First-principles data

Fe3Co (P4/mmm) was studied in r2SCAN, where its elongation of the equilibrium crystal habit equals 1, its Wulff shape flatness equals 1, its weighted surface energy γ̄ (Wulff shape) equals 2.75 J/m2, its formation energy of a 5 nm nanoparticle equals 0.115 eV per atom and its Wadell sphericity of the Wulff polyhedron equals 0.98.